Calculated properties

initially clean NiSi(010) (Pnma setting, b the shortest axis) after adsorption of 3.5 Cl/nm², 1.13 nm² cell; r²SCAN+rVV10 (remark: the starting surface has a lower form); pre-modification mean Bader charge of surface Si that becomes bonded to 1 added Cl 0.28 e; mean QTAIM (Bader) atomic charge of surface Si in the modified surface, 1 added Cl attached 0.90 e; bond distance before modification, averaged over the intact back bonds to the Ni and Si neighbors of surface Si that goes on to bind 1 added Cl 2.349 Å; mean bond length of the unbroken Si–Ni and Si–Si backbonds after surface modification (surface Si bound to 1 of the added Cl atoms) 2.394 Å
reconstructed fluorinated rutile TiO2(110) surface bearing both bridging and terminal F, with 5.2 HF adsorbed per nm², 1.15 nm² cell; r²SCAN+rVV10 (remark: a rebuilt layer, which a real surface needn't reach; sensitive to the slab's thickness); ⟨q_Bader⟩ before modification, lifted surface O bonded to 2 added H -1.16 e; ⟨q_Bader⟩ after modification, lifted surface O bonded to 2 added H -1.23 e; average pre-modification O–Ti bond distance over the unbroken backbonds of lifted surface O coordinated to 2 added H 2.007 Å; average length of the remaining back bonds to Ti on the modified surface, for lifted surface O binding 2 added H 2.085 Å
ruthenium (0001) surface, bare before adsorption, with 23.8 × 10¹⁴ F atoms/cm² adsorbed, 0.76 nm² cell; r²SCAN+rVV10 (remark: a rebuilt layer, which a real surface needn't reach); pre-modification mean Bader charge of surface Ru that becomes bonded to 1 added F -0.04 e; mean QTAIM (Bader) atomic charge of surface Ru in the modified surface, 1 added F attached 0.39 e; dbb(Ru–Ru), mean over intact back bonds, before modification, surface Ru bonded to 1 added F 2.657 Å; avg. Ru-Ru back bond length, modified surface, intact bonds, surface Ru with 1 added F 2.636 Å
initially bare Mo(110), after adsorbing 1.2 N per nm², 0.84 nm² cell; r²SCAN+rVV10; pre-modification mean Bader charge of surface Mo that becomes bonded to 1 added N -0.07 e; mean QTAIM (Bader) atomic charge of surface Mo in the modified surface, 1 added N attached 0.40 e; dbb(Mo–Mo), mean over intact back bonds, before modification, surface Mo bonded to 1 added N 2.695 Å; avg. Mo-Mo back bond length, modified surface, intact bonds, surface Mo with 1 added N 2.724 Å
aluminum (110) surface, bare before adsorption, with 26.7 × 10¹⁴ H atoms/cm² adsorbed, 0.90 nm² cell; r²SCAN+rVV10 (remark: a rebuilt layer, which a real surface needn't reach); pre-modification mean Bader charge of surface Al that becomes bonded to 1 added H 0.07 e; mean QTAIM (Bader) atomic charge of surface Al in the modified surface, 1 added H attached 0.28 e; dbb(Al–Al), mean over intact back bonds, before modification, surface Al bonded to 1 added H 2.835 Å; avg. Al-Al back bond length, modified surface, intact bonds, surface Al with 1 added H 2.784 Å
palladium (111) surface, bare before adsorption, with 5.1 × 10¹⁴ H atoms/cm² adsorbed, 0.79 nm² cell; r²SCAN+rVV10 (remark: its electronic state is in doubt; r2SCAN+rVV10's magnetism here may be an artefact); pre-modification mean Bader charge of surface Pd that becomes bonded to 1 added H -0.04 e; mean QTAIM (Bader) atomic charge of surface Pd in the modified surface, 1 added H attached 0.01 e; dbb(Pd–Pd), mean over intact back bonds, before modification, surface Pd bonded to 1 added H 2.754 Å; avg. Pd-Pd back bond length, modified surface, intact bonds, surface Pd with 1 added H 2.759 Å
rearranged clean β-Ga2O3(010) + 10.2 adsorbed HBr per nm², 1.37 nm² cell; r²SCAN+rVV10 (remark: a rebuilt layer, which a real surface needn't reach); pre-modification mean Bader charge of surface Ga that becomes bonded to 1 added Br 1.95 e; mean QTAIM (Bader) atomic charge of surface Ga in the modified surface, 1 added Br attached 1.90 e; pre-modification average Ga–O back-bond distance (bonds that remain unbroken) at surface Ga sites that bind 1 added Br 1.961 Å; mean Ga–O back-bond length after modification, intact back bonds of surface Ga bonded to 1 added Br 1.962 Å
Si0.5Ge0.5(100)-(2×1) surface with one H on each dimer atom, after Cl has replaced 4.9 H per nm², 1.23 nm² cell; r²SCAN+rVV10 (remark: one random arrangement of the alloy); pre-modification mean Bader charge of surface Si that becomes bonded to 1 added Cl 0.86 e; mean QTAIM (Bader) atomic charge of surface Si in the modified surface, 1 added Cl attached 0.90 e; bond distance before modification, averaged over the intact back bonds to the Ge and Si neighbors of surface Si that goes on to bind 1 added Cl 2.398 Å; mean bond length of the unbroken Si–Ge and Si–Si backbonds after surface modification (surface Si bound to 1 of the added Cl atoms) 2.401 Å
4H-SiC(0001), with one H on each top Si atom, after adsorbing 6.1 H per nm², 0.98 nm² cell; r²SCAN+rVV10 (remark: a rebuilt layer, which a real surface needn't reach; on the hexagonally stacked one of this polytype's two terraces); ⟨q_Bader⟩ before modification, lifted surface C bonded to 2 added H -2.89 e; ⟨q_Bader⟩ after modification, lifted surface C bonded to 2 added H -0.77 e
hydroxylated rutile SnO2(110), with 4.7 terminal OH and 4.7 bridging OH per nm², after adsorbing 6.2 HCl per nm², 1.29 nm² cell; r²SCAN+rVV10 (remark: sensitive to the slab's thickness); ⟨q_Bader⟩ before modification, lifted surface O bonded to 2 added H -1.24 e; ⟨q_Bader⟩ after modification, lifted surface O bonded to 2 added H -1.19 e
(0001) surface of AlN, three quarters of its topmost aluminum atoms capped by NH2 and the remainder by NH3, following adsorption of 4.0 HF per square nanometer, 1.00 nm² cell; r²SCAN+rVV10 (remark: the polar slab has an unscreened field); pre-modification mean Bader charge of surface N that becomes bonded to 1 added H -1.53 e; mean QTAIM (Bader) atomic charge of surface N in the modified surface, 1 added H attached -1.43 e
hydroxylated α-Al2O3(0001) with 15.3 bridging OH/nm², after adsorption of 0.7 HCl/nm², 1.37 nm² cell; r²SCAN+rVV10; pre-modification mean Bader charge of surface O that becomes bonded to 1 added H -1.50 e; mean QTAIM (Bader) atomic charge of surface O in the modified surface, 1 added H attached -1.42 e; pre-modification average O–Al back-bond distance (bonds that remain unbroken) at surface O sites that bind 1 added H 1.871 Å; mean O–Al back-bond length after modification, intact back bonds of surface O bonded to 1 added H 1.996 Å